Calculated properties

HSEsol run on (010)-oriented PbSn₅Te₆ surface (C2/m), d_slab = 6.7 Å (remark: doubtful) finished: WF = 4.6 eV
MACE-MPA-0 (machine-learned potential) run on CoHf₁₂Pt₃ (Fm3̄) finished: formation energy from the elements = -0.4 eV/atom
PBEsol run on (110)-oriented Ir₂MgSc₃ surface (P4/mmm), d_slab = 6.6 Å finished: surface energy σ = 1.5 J/m2
vdW-DF-C09 run on AuC₃V₄ (P6₃/mmc) finished: near-Fermi-level density of states (DOS, window half-width ≈ 0.4 eV) = 0.581 states/eV per atom
r²SCAN run on (112̄0)-oriented CaHPZn surface (R3̄m), d_slab = 8.0 Å finished: VBM depth below vacuum = 4.2 eV
PBEsol run on (112̄0)-oriented Al₂As₂BP surface (P3m1), d_slab = 9.4 Å finished: average distance from each atom to its closest neighbor = 2.212 Å, separation of the film's two opposite outermost atomic planes = 8.508 Å, shortest interatomic distance = 1.972 Å
N12 run on Au₂RhY (I4/mmm), neutral Rh self-interstitial (Rhᵢ), relative to the pure elements, supercell of 36 atoms (remark: doubtful: it includes the strain energy of another functional's geometry) finished: ΔEf = 3.3 eV
PBEsol run on (112̄0)-oriented Ge₂Ru₃V₂ surface (R3m), d_slab = 8.3 Å finished: WF = 4.6 eV
r²SCAN run on (112̄0)-oriented CMoNbRu surface (P6̄m2), d_slab = 7.5 Å finished: WF = 4.0 eV
HISS run on (112̄0)-oriented Bi₂PtSe surface (R3̄m), d_slab = 5.9 Å (remark: doubtful: it includes the strain energy of another functional's geometry) finished: surface energy σ = 0.6 J/m2
PBEsol run on Al₉Cu₂Pt₄ (P1̄), neutral Cu-on-Pt antisite (Cu_Pt) (next to 8 Al, 1 Cu and 2 Pt), 30-atom host supercell finished: near-Fermi-level density of states (DOS, window half-width ≈ 0.4 eV) = 0.217 states/eV per atom
r²SCAN run on Ag₃LaNi₂ (P6/mmm), Mn incorporated on the Ni sublattice (Mn_Ni), 1 out of 12 finished: substitution energy E_sub = 0.0 eV